- a bilayer of GaSe-type Ga2SSe (S-Ga-Ga-Se from the bottom) on ZrS2 in AbC BccB stacking, sites lettered from the bottom, anions in capitals, strained to a common lattice: HSE06-D3(BJ) on r²SCAN+rVV10 geometries (remark: not checked against measurements) ΔV (top vacuum − bottom vacuum) 211.3 mV
- added Sn atom in a-In₂O₃, Fermi level in the centre of the gap: HSE06 on r²SCAN geometries (remark: not checked against measurements; a learned potential made the glass; the cell was lower at charge +3, which isn't counted) equilibrium charge state 4 e